First-principles data

Task: estimate the AM05 result for TaLiO3 (Cmcm, no. 63).
Answer: total energy with respect to the R3c structure 176.0 meV/atom